DFT results

At the DFT-r2SCAN level, TaPt3 [Pm-3m] shows a D(E) averaged from about 0.2 eV below to about 0.2 eV above E_F of 1.218 states/eV per atom and a mean Fermi speed of 2.633 10⁵ m/s.
According to DFT-r2SCAN, La4N3 [Pm-3m] (on the lattice of Y4N3) has a D(E) averaged from about 0.2 eV below to about 0.2 eV above E_F of 0.348 states/eV per atom.
As measured, unstrained Mn3Ge (D0_22, I4/mmm) has an ordered moment of 3.4 μB (for Mn, 298 K, composition Mn3.4Ge, site I). According to DFT-r2SCAN, Mn3Ge [I4/mmm] (+0.5% biaxial strain in the (100) plane) (remark: not the ground state) has a D(E) averaged from about 0.2 eV below to about 0.2 eV above E_F of 0.641 states/eV per atom, a mean Fermi speed of 3.508 10⁵ m/s, a spin polarization around the Fermi energy of -29.44 %, a largest atomic spin magnetic moment of 3.478 μ_B, an E(ε) − E(0) of 42.64 meV atom⁻¹ and a mean in-plane normal stress in the tension-positive convention of -6.681 GPa.
According to DFT-PBEsol, Zr3Sb [Pm-3m] has a D(E) averaged from about 0.2 eV below to about 0.2 eV above E_F of 1.358 states/eV per atom, a mean Fermi speed of 3.279 10⁵ m/s, an intraband plasma frequency ω_p (isotropic average) of 4.915 eV and a directionally averaged resistivity–mean free path product of 8.268 10⁻¹⁶ Ω m².
According to DFT-HSE06, AgAuSn8 [C222] (-1% biaxial strain in the (100) plane) has a D(E) averaged from about 0.2 eV below to about 0.2 eV above E_F of 0.406 states/eV per atom and a mean in-plane normal stress in the tension-positive convention of -0.880 GPa.
According to DFT-r2SCAN, TiCu3Al4 [P4/mmm] has a D(E) averaged from about 0.2 eV below to about 0.2 eV above E_F of 0.436 states/eV per atom.
According to DFT-r2SCAN, TiSn [P63/mmc] has a D(E) averaged from about 0.2 eV below to about 0.2 eV above E_F of 0.507 states/eV per atom and a mean Fermi speed of 3.296 10⁵ m/s.
According to r2SCAN+rVV10+SOC, Ta2TiSi2C5 [P3m1] (-1.5% biaxial strain in the (11-20) plane) has a D(E) averaged from about 0.2 eV below to about 0.2 eV above E_F of 0.262 states/eV per atom.
At the AM05 level, Fe7Pd [R-3m] shows a D(E) averaged from about 0.2 eV below to about 0.2 eV above E_F of 0.778 states/eV per atom, a spin polarization around the Fermi energy of -50.49 % and a largest atomic spin magnetic moment of 2.780 μ_B.
At the HISS+SOC level, TaPt2SSe5 [P3m1] shows a D(E) averaged from about 0.2 eV below to about 0.2 eV above E_F of 0.195 states/eV per atom.
At the DFT (LDA) level, ScPt7 [Fm-3m] shows a D(E) averaged from about 0.2 eV below to about 0.2 eV above E_F of 1.025 states/eV per atom.
According to DFT-HSE06, ZrNbSn [I4/mmm] (+2% biaxial strain in the (110) plane) has a D(E) averaged from about 0.2 eV below to about 0.2 eV above E_F of 0.431 states/eV per atom, an E(ε) − E(0) of 16.97 meV atom⁻¹ and a mean in-plane normal stress in the tension-positive convention of 6.165 GPa.